With SCAN+rVV10, we obtain for Ta2AlC MAX phase ((10-10) biaxial strain, ε_∥ = +2.4%, ε_⊥ = 0) a density of electronic states g(E) within roughly 0.2 eV on either side of the Fermi level of 0.336 states/eV per atom, a strain energy per atom of 23.66 meV/atom and a mean biaxial stress (tension positive) of 10.43 GPa.